First-principles data

DFT-HSE06 run on O_i near the a-HfO₂/a-In₂O₃ interface, 1.7 Å into the amorphous HfO2 from interface 2, bonded to 2 In + 1 O at charge +2, bonded to 2 Hf + 1 In at charge -2 (remark: one site in one model; a metastable level; includes a wider rearrangement of the stack; the defect moves or rebonds away from this site; not converged with the cell's size; this method missed its lab check) finished: (-1/-2) charge transition level above the VBM of amorphous In₂O₃ = 1.14 eV, (-1/-2) charge transition level below the CBM of amorphous In₂O₃ = 0.90 eV, (-1/-2) charge transition level above the VBM of amorphous HfO₂ = 1.15 eV, (-1/-2) charge transition level below the CBM of amorphous HfO₂ = 4.41 eV